Within PBE+D3(BJ), trigonal ordered Ga₀.₆₂₅Al₀.₃₇₅Se (P3m1) (under biaxial strain of +1% in the (0001) plane) is found to have a unit-cell edge length a of 3.798 Å, a lattice parameter c of 31.87 Å, a calculated density of 4.427 g cm⁻³, a ⟨dNN⟩ of 2.478 Å, a minimum distance from Ga to its nearest neighbors of 2.452 Å and a longest Ga bond length in the first coordination shell of 2.496 Å.